HSE06 run on Cu2TiSe3 [C2/m], Cu on Ti's site (remark: further charges may be stable) finished: transition level above valence band (-1/-2) = 0.37 eV, transition level below conduction band (-1/-2) = 0.47 eV
DD-RSH-CAM run on Ga₄Sb₃As [#121], vacancy on the As sublattice finished: transition level above valence band (+1/-1) = 0.33 eV, transition level below conduction band (+1/-1) = 0.61 eV